Calculated properties

tetragonal NbVO$_4$ in I4$_1$md, No. 109 by MACE-MPA-0 (machine-learned potential) -> lowest optical phonon at the zone centre (negative if imaginary) 65.37 cm⁻¹
orthorhombic ZrTiSi$_4$ in F222, No. 22, (1 1 0) surface plane, 4.3 Å thick by DFT-PBEsol -> work function 3.60 eV